Calculations on BaScMgBi₂ (space group I-4m2, #119) with r2SCAN+rVV10 yield a normalized volume derivative of the magnetic moment, (V/M)(dM/dV) of 1.64 and a bulk modulus under hydrostatic loading of 37.7 GPa.